First-principles data

[r2SCAN meta-GGA] NbSi2 on 6H-SiC(000-1): areal energy density of the interface = 2.57 J m-2
[r2SCAN meta-GGA] Si(111) with a ScSi overlayer, with interfacial In: areal energy density of the interface = 1.08 J m-2
[r2SCAN+rVV10] P21212 Pd7Se4(010) on Fddd TiSi2(010): ideal work of separation = 2.79 J m-2, d_min (film–substrate) = 2.26 Å, ΔΦ (Pd₇Se₄ relative to TiSi₂) = 0.72 eV
[r2SCAN+rVV10 with HSE06 band edges] Fe(110) on Li2O(111) (antifluorite structure): n-type SBH = 4.38 eV
[r2SCAN meta-GGA] a-Hf₀.₇Ga₀.₃O₁.₈₅–4H-SiC interface (remark: a learned potential made the glass): mass density of the insulator = 7.637 g/cm^3, relative permittivity of the insulating film at optical frequencies = 3.803
[r2SCAN meta-GGA] Ta5As4 on Si(111): areal energy density of the interface = 1.31 J m-2
[r2SCAN with HSE06 band edges] V3Sb on Si(111) (remark: this method failed its lab check): n-type SBH = 0.31 eV, p-type SBH = 0.81 eV
[r2SCAN+rVV10] Si₃Ge(112) [diamond structure (110)]/CeO₂(110) interface: ideal work of separation = 2.53 J m-2, d_min (film–substrate) = 1.65 Å, dipole potential step across the interface = 1.60 eV
[r2SCAN meta-GGA] a-Al₂O₃–largely disordered LuTi interface, with 4.5 interfacial O atoms per nm² (remark: a learned potential made the glass; this method failed its lab check): metal gate effective work function = 3.212 eV
[r2SCAN+rVV10 with HSE06 band edges] InAs(110)/CuInTe₂(110) heterostructure: ΔEv (InAs relative to CuInTe₂) = -0.20 eV
[r2SCAN+rVV10] NbTe₂(10-1)/Dy₂O₃(110) interface (remark: this method failed a lab check: work of separation): ideal work of separation = 0.52 J m-2
[r2SCAN with HSE06 band edges] a-HfO₂–crystalline Nb₃Zr interface, with 7 interfacial O atoms per nm² (remark: a learned potential made the glass; doubtful): p-type SBH = 4.507 eV
[r2SCAN meta-GGA] YB12 on InGaAs2(110): areal energy density of the interface = 1.78 J m-2
[r2SCAN+rVV10] W(110) bonded to MgCO₃(10−14): interface spacing = 2.15 Å
[r2SCAN+rVV10] W(111)/WSi₂N₄ monolayer: rigid work of separation = 0.483 J m-2, interface distance d = 2.894 Å, contact work function = 4.335 eV, sheet-induced vacuum level shift = -1.030 eV
[r2SCAN+rVV10] Pb(001) bonded to Ti-ended PbTiO₃(100) (remark: this method failed a lab check: a work of adhesion's change between two substrates): ideal work of separation = 0.49 J m-2, effective work of adhesion min(W_sep, 2γ_metal) = 0.49 J m-2, Young contact angle θY = 88 degrees